| Crystal | Space group | System | Functional | Result |
|---|---|---|---|---|
| VIr2Al8 | Immm, No. 71 | - | HISS+SOC | density of states N(E) averaged over approximately E_F ± 0.4 eV 0.120 states/eV per atom |
| Hf2Ti3Rh | R-3m, No. 166 | Ru replacing Rh, substitution level 1/4 | vdW-DF2 | substitution energy E_sub 0.3 eV |